r2SCAN+DMFT at 600 K with a fixed double counting, paramagnetic, from the conductivity under 0.5 eV predicts that Ni (Fm-3m) (double counting: fixed, kelvin: 600, wavelength: 633) has a plasma energy of the conductivity under 0.5 eV by DMFT of 6.04 eV.
r2SCAN+DMFT at 600 K with a fixed double counting, paramagnetic, from the conductivity under 0.5 eV predicts that cubic YCr2Al20 (No. 227) (double counting: fixed, kelvin: 600, wavelength: 633) has a plasma energy of the conductivity under 0.5 eV by DMFT of 5.50 eV.
r2SCAN+DMFT at 600 K with a fixed double counting, paramagnetic, from the conductivity under 0.5 eV predicts that orthorhombic NbFeAl (No. 38) (double counting: fixed, kelvin: 600, wavelength: 633) has a plasma energy of the conductivity under 0.5 eV by DMFT of 4.04 eV.